Calculated properties

At the DFT-r2SCAN level, YNbN2 in P63/mmc shows a crystallographic density Dx of 7.16 g cm⁻³, an energy above the lowest-energy combination of other phases of 0 meV per atom and a crystal binding energy relative to isolated atoms of 6.68 eV per atom.

According to r2SCAN+rVV10, Zr5Sb4 in P63/mcm has a calculated band gap of 0.00 eV.